Compound & Symmetry & Case & Method & Remark & Result & observed \\
\hline
PbGe5O12 & P-31m & - & r2SCAN & - & formation enthalpy -1.62 eV/atom & - \\
Sr9Cu6Hf7O20S6 & P2/m & element: Cu, temperature: 600, vacancies: 0 & PET-MAD corrected by r2SCAN+U, by classical dynamics & - & log D$_{tr}$ (or upper bound) for Cu in the ideal lattice from DFT-corrected MLIP MD at T = 600 K -5.40 cm²/s; log₁₀ Cu-ion conductivity (or upper bound) of the defect-free crystal at 600 K from MD with a DFT-corrected potential -0.75 S/cm; activation energy for Cu diffusion in the perfect crystal from MD with a DFT-corrected potential 0.20 eV & - \\
NaCaHO & P21/m & - & r2SCAN+rVV10 & - & volume 13.6 A^3/atom & - \\
Cu$_{11}$O$_{12}$ & P-1 & - & r2SCAN+U+rVV10 & - & formation enthalpy -0.73 eV/atom & - \\
ThGeO4 & I41/a & - & HSE06 & - & calculated smallest direct gap 6.13 eV; theoretical density 8.05 g/cm^3 & density = 7.98 g/cm³ (scheelite (α), directly measured density) \\
LaPtGe & I41md & (112) surface & RPBE & - & RPBE adsorption energy of H -0.32 eV; energy of adsorption of CH$_{3}$ (GGA-RPBE) 0.67 eV; RPBE adsorption energy of H relative to that of CH$_{3}$ -0.98 eV & - \\
Y2OS2 & Pnma & - & r2SCAN & - & theoretical density 4.40 g/cm^3; E$_{compound}$ − E$_{competing}$ phases 101 meV per atom; cohesive energy 6.26 eV/atom & - \\
Cs$_{6}$Ta$_{3}$Ni$_{3}$Zn$_{4}$As$_{10}$ & P-4m2 & - & r2SCAN & - & magnetic moment 0.00 μ_B/atom & - \\
VRh$_{2}$Al$_{4}$ & I4/mmm & - & r2SCAN & - & magnetic moment 0.00 μ_B/atom & - \\
Nb$_{2}$CCl$_{2}$ MXene & P-3m1 & - & r2SCAN+rVV10 & - & volume 17.0 A^3/atom & - \\
Rb$_{7}$Al$_{6}$Si$_{6}$ & Fmmm & - & PBEsol & - & formation enthalpy -0.05 eV/atom & - \\
Ti$_{8}$VB$_{18}$ & P6/mmm & - & r2SCAN & - & shear modulus G 264 GPa; elastic modulus (E) 594 GPa & - \\
Zr$_{2}$GeO$_{6}$ & C2/c & - & r2SCAN & - & theoretical density 5.92 g/cm^3; cohesive energy 6.67 eV/atom & - \\
Sr$_{4}$Bi$_{6}$O$_{13}$ & Amm2 & - & HSE06 & - & volume 18.2 A^3/atom & - \\
RhPt$_{2}$ & I4/mmm & - & r2SCAN+rVV10 & - & theoretical density 18.51 g/cm^3; E$_{compound}$ − E$_{competing}$ phases -3 meV per atom; cohesive energy 6.05 eV/atom; density of states at the Fermi energy 1.07 per eV per atom & - \\
Y$_{5}$Th$_{2}$Ir$_{6}$ (001) & I4/mmm & - & r2SCAN & - & workfunction 3.79 eV & - \\
DyAlO$_{3}$ & Pnma & ion: H, by: interstitial, directions: 3 & a search for hops corrected in HSE06 (with a learned potential, which alone relaxed some or all structures) & - & energy barrier for interstitial hydrogen migration in three dimensions with the HSE06 hybrid functional 0.66 eV & - \\
KRh2Sb2 & P4/nmm & - & r2SCAN+rVV10 & the magnetic order is undecided & maximum local magnetic moment 0.20 μB; saturation magnetization 0.02 T; abs((N_↑ − N_↓)/(N_↑ + N_↓)) at E$_{F}$ 6 %; min(E$_{non}$-FM) − E$_{FM}$ 0.0 meV per magnetic atom & - \\
Sn$_{2}$Nb$_{2}$O$_{7}$ (101) & I-42d & - & r2SCAN & - & surface energy γ 0.34 J m⁻² & - \\
SrAl$_{2}$Ge$_{2}$ & P-3m1 & - & r2SCAN & - & volume 23.1 A^3/atom & - \\
Mg$_{2}$ThS$_{4}$ & Pnma & - & HSE06 & - & calculated band gap E$_{g}$ 1.84 eV & - \\
RbSn & I41/acd & (001) surface & r2SCAN & - & surface energy γ 0.25 J m⁻² & - \\
Sc$_{2}$ZrN$_{3}$ & I4/mmm & - & r2SCAN & - & theoretical density 5.33 g/cm^3; E$_{compound}$ − E$_{competing}$ phases 4 meV per atom; cohesive energy 6.83 eV/atom; density of states at the Fermi energy 0.18 per eV per atom & - \\
V3CrC4 & Pm-3m & - & r2SCAN & - & volume 8.9 A^3/atom & - \\